Computed values

Compound & Space group & System & Functional & Remark & top zone-centre optical mode [cm-1] \\
\hline
thorium osmium hydride (ThOsH₆) & #166 & - & HSE06 hybrid DFT & without LO-TO splitting & 2130 \\
Rh-Ni-Cu compound RhNiCu₂ & #225 & - & PET-OMat-S (machine-learned potential) & without LO-TO splitting & 239 \\
indium bismuth selenide (In₂Bi₂Se₅) & #164 & biaxially strained by -3% in the (0001) plane & SevenNet-0+D3(BJ) (machine-learned potential) & without LO-TO splitting & 166 \\
In₃O₄I & #123 & - & MACE-MPA-0 (machine-learned potential) & without LO-TO splitting & 570 \\